Formula; Space group; Method; Remark; Transport spin polarization for the optimal current direction [%]; Maximum altermagnetic spin splitting [eV]; avg. altermagnetic splitting ΔE_avg [eV]
La5Mo2O12; C2; r2SCAN+U; not an altermagnet; 0.00; 0.00; 0.000